Calculated properties

When a vacancy of Cd next to interstitial H in zinc-blende CdTe in F-43m (in its lowest form at each charge) is calculated with HSE06 (remark: not checked against measurements), the lowest of the three principal elastic dipole components, charge +1, Fermi level pinned to the VBM (positive = lattice dilation) is 0.7 eV, the middle of the three eigenvalues of the elastic dipole P, charge state q = +1, Fermi level pinned at the VBM, P > 0 for expansion is 2.8 eV and the maximum eigenvalue of the elastic dipole tensor P_ij for q = +1 and E_F = E_VBM (positive = expansive) is 5.6 eV. When the etch step (*N)2(*NH)Si(NH2) + HF(g) → (*N)(*NH)SiF(NH2) + *NH (HF breaking the Si-N back bond (to *N), with a neighbouring group of the surface as the proton's relay) on amorphous Si3N4 with 4.3 NH2 and 4.3 NH per nm² (at the Si that starts bonded to N at 1.71, N at 1.71, N at 1.81 and N at 1.85 Å, whose 1.85 Å bond breaks, 1.16 nm² cell) is calculated with transition-state theory on HSE06-D3(BJ)//r²SCAN+rVV10 (remark: r2SCAN+rVV10 missed its lab check on barriers; a higher saddle may lie on the way; its edge-sharing tetrahedra may be unusually reactive; one patch of a glass that a learned potential made; one site of one small amorphous model; the saddle covers only a later part of the step; the surface is metastable, as it has a lower form), the decadic logarithm of the barrier-crossing frequency per vacant site in s⁻¹ from the gas at 1 Torr and 250 °C is -0.7, the decadic logarithm of the barrier-crossing frequency per vacant site in s⁻¹ from the gas at 1 Torr and 600 °C is 0.2, the log₁₀(k / 1 s⁻¹), barrier crossing from an intermediate, T = 25 °C is -2.3, the log₁₀(k / 1 s⁻¹), barrier crossing from an intermediate, T = 250 °C is 4.2 and the log₁₀(k / 1 s⁻¹), barrier crossing from an intermediate, T = 600 °C is 7.8. When a pair made of Zr replacing Hf and Sr replacing Hf in monoclinic hafnium oxide (charge -1, spin 1/2, about C1 symmetry, nucleus: O with 1 O at 2.09 Å and 4 Hf at 2.18 to 2.42 Å, 2.09 Å from the atom with the most spin) is calculated with r²SCAN on HSE06 geometries (remark: in a test radical the isotropic part was over 25% off the all-electron value), the isotropic part of the ¹⁷O hyperfine tensor is -97.9 MHz and the uniaxial hyperfine constant b of the oxygen-17 nucleus (A∥ = a + 2b) is -64.7 MHz. When a single Cr atom adsorbed at the B step edge (triangular microfacet) of Pd(111) is calculated with RPBE (remark: the same calculation in r2SCAN+rVV10 missed its lab check on metal adatoms; the adatom is metastable, as it's lower once it enters or rearranges the surface; the slab's magnetism may be an artefact), the step-foot adsorption energy, E_ads = E(slab+atom) − E(slab) − E(atom) is -3.313 eV. When C substituting for Si at the coincidence interface of Pnma NiSi(010) with Ta-terminated WC-type TaN(0001) (1.42 nm² of interface per solute atom, surface cell ratio 5:19, relative rotation 7.4°, residual TaN strain 3.5% / -3%) is calculated with r2SCAN (remark: not checked against measurements; an idealized interface, with no sites tried inside the TaN; the solute relaxes over 1 Å off that site), the solute segregation energy to the energetically preferred site from a substitutional site in bulk NiSi (negative if bound) is -2.55 eV. When Ga migration by the vacancy mechanism in V2N in P-31m (on V's site, paired with a vacancy of V) is calculated with RPBE on r²SCAN geometries (remark: the same calculation in r2SCAN missed its lab check), the activation energy of diffusion at a fixed vacancy concentration is 2.29 eV. When the recoil ejection of Mo from the surface of initially bare Mo(110), then modified (added H: 14.3 per nm²) (kick along the outward normal to the Mo atom, which has 10 Mo-Mo and 3 Mo-H bonds to the surface and lies 1.08 Å below the highest atom, 0.84 nm² cell at 0 K, one trajectory after a recoil of 8.582 eV) is calculated with r²SCAN molecular dynamics, the local magnetic moment in the atomic spheres of the Mo at 13.97 fs is 0.00 Bohr magnetons, the local magnetic moment in the atomic spheres of the Mo at 27.17 fs is 2.08 Bohr magnetons, the local magnetic moment in the atomic spheres of the Mo at 42.57 fs is 2.77 Bohr magnetons, the local magnetic moment in the atomic spheres of the Mo at 57.97 fs is 3.41 Bohr magnetons, the local magnetic moment in the atomic spheres of the Mo at 77.77 fs is 3.88 Bohr magnetons and the local magnetic moment in the atomic spheres of the Mo at 104.17 fs is 4.27 Bohr magnetons. When an interfacial N dangling bond backed by three Al, with F added, in Al₂O₃/Al₀.₂₅Ga₀.₇₅N(0001) (depth 1.3 Å in the Al₀.₂₅Ga₀.₇₅N, N-polar (0001̄) face against Al₂O₃, interface 2) is calculated with r2SCAN (remark: one site in one model; a lower structure may be missing; the passivant doesn't stay bonded at the defect; the defect moves or rebonds away from this site; the same calculation in HSE06 missed its lab check), the thermodynamic charge-state transition energy (0/-1) from the valence band top of Al₀.₂₅Ga₀.₇₅N is 0.71 eV and the thermodynamic charge-state transition energy (-1/-2) from the valence band top of Al₀.₂₅Ga₀.₇₅N is 1.48 eV. We ran optB88-vdW//rev-vdW-DF2 on adsorbed SiH₃SiH₂SiH₂ on the silicon-terminated (110) surface of Mo₃Si already bearing 3.0 CO per square nanometer (supercell area of 1.35 nm²) (remark: the same calculation in rev-vdW-DF2 missed its lab check on clean surfaces; an adsorbate has partly split) and found that its adsorption energy difference from the bare surface (positive if weaker) is 0.07 eV. When the reaction Mo(NH3)I3* → Mo(NH2)I3* + H* on Mo/N-terminated β-Mo2N(001) is calculated with RPBE//rev-vdW-DF2 (remark: close to its periodic image, so may depend on the cell's size; only an estimate, as no saddle converged), the E_a from the adsorbed reactant is 0.60 eV. When an O atom (bonded to 2 Ga and 1 Zn; 2.87 Å from the defect) at interstitial H (charge +1; as a hydroxyl; nearest metals Ga at 2.3 Å, Zn at 2.3 Å, Zn at 2.7 Å, Ga at 2.8 Å and In at 3.0 Å) in amorphous InGaZnO4 of low density (5.53 g/cm³) is calculated with r2SCAN (remark: such values missed their lab check; a learned potential made the glass), the C_Q(¹⁷O) is 5.39 MHz and the η_Q is 0.28. We ran HISS on an O vacancy near the interface of amorphous ZrO2 on amorphous Al2O3 (0.6 Å into the amorphous ZrO2 from interface 1, total charge 0, reaction: the O vacancy + H2 → 2 H on its cations) (remark: one path at one site in one model; the H2 is bound to the site; an end point may not be fully relaxed; more than one step, with one saddle converged; not checked against measurements) and found that its backward barrier is 1.31 eV.